Simulation summary

Ca2BiTaO6 (Pmm2)
functional: rev-vdW-DF2
mean electron mass: 2.32 m_e

W3MoS4Se4 (Cm), -1.6% biaxial strain in the (100) plane
functional: PBE+D3(BJ)
remark: doubtful
mean electron mass: 0.48 m_e

monoclinic InN₃Sc₂ (C2/m, No. 12), -2.4% equibiaxial strain in (001)
functional: DFT (LDA)
mean electron mass: 0.37 m_e

S₃SeW₂, 2D sheet, isotropic in-plane strain of +1%
functional: DFT-PBE
mean electron mass: 0.31 m_e

15R-CSi, +0.5% strain applied along the [0001] axis
functional: WC
mean electron mass: 0.35 m_e
measured: unstrained CSi (15R, R3m): electron mass = 1 m_e

monoclinic Pb₅Se₄Te (C2/m, No. 12)
functional: DFT-PBEsol
remark: doubtful: the gap is so narrow that the bands may be inverted
mean electron mass: 0.10 m_e

orthorhombic HgMg₂SSe₂ (Cmc2₁, No. 36)
functional: optB88-vdW
mean electron mass: 0.18 m_e

tetragonal O₆SnSrTi₂ (P4/mmm, No. 123)
functional: DFT-PBEsol
remark: doubtful
mean electron mass: 0.60 m_e

monoclinic O₅Ta₂ (C2/m, No. 12), -0.5% equibiaxial strain in (001)
functional: optB88-vdW
mean electron mass: 0.46 m_e

Ba3Pb2O7 (I4/mmm)
functional: DFT-PBEsol
mean electron mass: 0.30 m_e

trigonal Al₂InSb₃ (P3m1, No. 156)
functional: DFT-PBEsol
mean electron mass: 0.05 m_e

In2Ge2O5 (P-3m1)
functional: r2SCAN+rVV10
mean electron mass: 0.20 m_e

ZrTiO4 (Pmn21), +4.5% shear strain between [100] and [010]
functional: DFT (r2SCAN)
mean electron mass: 1.01 m_e

trigonal AgCl₂K (P3̄m1, No. 164)
functional: PBE+D4
mean electron mass: 0.39 m_e

zinc-blende InP (F-43m), +1% uniaxial strain along [111]
functional: DFT-PBEsol
mean electron mass: 0.04 m_e
measured: unstrained InP (cubic, F-43m): electron mass = 0.08 m_e

rhombohedral AgF₅Li₄ (R3̄m, No. 166), +2% equibiaxial strain in (0001)
functional: DFT (LDA)
mean electron mass: 1.60 m_e